{"compound": "BeN4Si2Zn", "space_group": "I-4, tetragonal", "system": "promethium replacing zinc (Pm_Zn)", "method": "r2SCAN with HSE06 band edges", "remark": "further charges may be stable; 4f levels left out", "transition level above valence band (+1/0) [eV]": 4.71, "transition level below conduction band (+1/0) [eV]": 0.07}